Formula; System; Theory; Ga-Cl distance at the transition state (a bond that the reaction forms) [Å]; O-H distance at the transition state (a bond that the reaction forms) [Å]; N-H distance at the transition state (a bond that the reaction forms) [Å]; Chlorine–hydrogen separation in the transition state for the bond that breaks [angstrom]; Oxygen–hydrogen separation in the transition state for the bond that breaks [angstrom]; Lower limit of the transition-state imaginary vibrational frequency [cm^-1]
GaN(10-10) surface passivated with one fluorine atom on every top-layer gallium and one hydrogen atom on every top-layer nitrogen; etch step *Ga + *NH + HCl(g) + H2O(g) → *Ga-Cl + *NH-H + H2O(g) (HCl splitting its H-Cl bond over Ga and NH, with H2O as the proton's relay), simulation box with 0.99 nm² in-plane area; r²SCAN+rVV10; 2.39; 0.97; 1.19; 2.46; 1.40; 360